Simulation summary

Ag₃TaS₂Te₂ in C2 by mBEEF -> directionally averaged hole effective mass (harmonic mean) 0.778 m₀
GaZn₂SbSO₅ in P1 by HLE17 (remark: doubtful) -> directionally averaged hole effective mass (harmonic mean) 0.953 m₀
ZrPtO₄ in I4₁md by mBJ -> directionally averaged hole effective mass (harmonic mean) 2.073 m₀
NaSrP in F-43m by PBEsol (remark: doubtful) -> directionally averaged hole effective mass (harmonic mean) 1.206 m₀